At the r²SCAN+rVV10 level, the reaction H(surface) + 1/2 I2(g) → I(surface) + 1/2 H2(g) on H-terminated 4H-SiC(000-1) (one H per top C) with 6.1 H per nm² replaced by I (0.98 nm² cell) (remark: this method missed its lab check on metals; on the hexagonally stacked one of this polytype's two terraces) shows an average reaction energy from zero to this coverage of 0.72 eV.

At the r²SCAN+rVV10 level, the reaction F(g) → F(surface) on initially clean Si(111)-(2×2) adatom–rest-atom surface after adsorption of 5.2 F atoms per nm² (1.53 nm² cell) (remark: this method missed its lab check on metals; a rebuilt layer, which a real surface needn't reach) shows an average reaction energy from zero to this coverage of -5.65 eV.

According to r²SCAN+rVV10, the reaction H(surface) + 1/2 Cl2(g) → Cl(surface) + 1/2 H2(g) on Cl-exchanged Ge(110):H (one H per top Ge atom) with 6.6 H per nm² converted to Cl (1.36 nm² cell) (remark: this method missed its lab check on metals) has an average reaction energy from zero to this coverage of -1.54 eV.

At the rev-vdW-DF2//r²SCAN+rVV10 level, the reaction O(surface) + 2 HBr(g) → 2 Br(surface) + H2O(g) on initially clean anatase TiO<sub>2</sub>(001) after substitution of 3.1 O atoms per nm², each by 2 Br (1.28 nm² cell) (remark: not checked against measurements; a rebuilt layer, which a real surface needn't reach; the starting surface has a lower form) shows a mean reaction energy between 1.6 nm⁻² and this coverage of -0.84 eV.

According to HSE06//r²SCAN+rVV10, the reaction HBr(g) → Br(surface) + 1/2 H2(g) on InP(110) + 2.7 Br/nm² (adsorbed on the bare surface) (1.47 nm² cell) (remark: r2SCAN+rVV10 missed its lab check on metals; a rebuilt layer, which a real surface needn't reach) has an average reaction energy from zero to this coverage of -1.02 eV.

At the rev-vdW-DF2//r²SCAN+rVV10 level, the reaction HF(g) → F(surface) + 1/2 H2(g) on initially bare Au(100), after adsorbing 17.8 F per nm² (1.34 nm² cell) (remark: r2SCAN+rVV10 missed its lab check; a rebuilt layer, which a real surface needn't reach) shows an average reaction energy from zero to this coverage of 1.08 eV.

According to r²SCAN+rVV10, the reaction NH3(g) → N(surface) + 3/2 H2(g) on bare Rh(100) following nitrogen adsorption, 0.9 × 10¹⁴ cm⁻² N added (1.15 nm² cell) (remark: this method missed its lab check; its electronic state is in doubt) has an average reaction energy from zero to this coverage of 0.29 eV.

According to r²SCAN+rVV10, the reaction 1/2 O2(g) → O(surface) on RuAl(110) + 4.0 O/nm² (adsorbed on the bare surface) (1.00 nm² cell) (remark: this method missed its lab check; a rebuilt layer, which a real surface needn't reach; r2SCAN+rVV10's magnetism here may be an artefact) has an average reaction energy from zero to this coverage of -3.79 eV and a mean reaction energy between 1.0 nm⁻² and this coverage of -3.96 eV.

At the r²SCAN+rVV10 level, the reaction 1/2 I2(g) → I(surface) on bare Nb(110) following iodine adsorption, 4.3 × 10¹⁴ cm⁻² I added (0.92 nm² cell) (remark: this method missed its lab check) shows an average reaction energy from zero to this coverage of -3.20 eV and a mean reaction energy between 3.3 nm⁻² and this coverage of -3.05 eV.

According to r²SCAN+rVV10, the reaction 1/2 O2(g) → O(surface) on ZrN(100) + 1.2 O/nm² (adsorbed on the bare surface) (0.84 nm² cell) (remark: not checked against measurements; a rebuilt layer, which a real surface needn't reach) has an average reaction energy from zero to this coverage of -3.63 eV.